double perovskite Ba2YNbO6, (1 1 0) face, 5.9 Å slab
functional: PBEsol
ionisation energy: 5.07 eV

BaSr2CaSb2O (I4mm), (100) surface, 9.9 Å film
functional: PBEsol
ionisation energy: 2.55 eV